Computed values

A cobalt dopant on an aluminum site in Al3Sc (scandium trialuminide) (space group Pm-3m, No. 221) (element-rich limits at μ_i = μ_i(pure element) or where a vacancy formation energy reaches zero, other compounds neglected) was studied in r2SCAN (remark: not checked against measurements), where its solution energy of Co under Al-rich conditions, relative to bulk Co equals 0.31 eV and its solution energy of Co under Sc-rich conditions, relative to bulk Co equals -0.34 eV. The band of the rock of CH3 bonded to Si (the lower in wavenumber of 2 such; 2 modes per cell) at the reacting site after the step C-H* + SiMe3(NMe2) → C-SiMe3* + HNMe2 on diamond(111) with 1 ML of H (one on each surface C atom) (simulation cell of 0.9 nm²) was studied in rev-vdW-DF2 (remark: not checked against measurements; the product may have lower forms), where its infrared intensity per cell for polarization perpendicular to the surface equals 0.0 km/mol. An O atom (neighbours In at 2.11 Å (which has 5 O), In at 2.15 Å (5 O), In at 2.18 Å (6 O), In at 2.35 Å (6 O)) in amorphous In-Ga-Zn oxide (In:Ga:Zn = 10:1:1) (defect-free, quenched sample 4) was studied in r2SCAN (remark: not checked against measurements; a learned potential made the glass), where its initial-state chemical shift of the O 1s binding energy from its mean in the defect-free film equals -0.40 eV. Within r2SCAN ΔSCF on r2SCAN+rVV10 geometries, a C atom (bonded to 3 H and N; one of 2 alike) of intact adsorbed SiH3(NMe2) on bare amorphous InGaZnO4 (coverage 0.86 per nm²) (remark: not checked against measurements; one small patch, and a learned potential made the glass; at best metastable, as a reacted form is lower) is found to have a core-level C 1s binding-energy shift (relative to C bonded to 3 H and N in gaseous SiH3(NMe2)) of -0.38 eV, an initial-state part of the C 1s shift (relative to C bonded to 3 H and N in gaseous SiH3(NMe2)) of 0.88 eV and a final-state (screening) part of the C 1s shift (relative to C bonded to 3 H and N in gaseous SiH3(NMe2)) of -1.26 eV.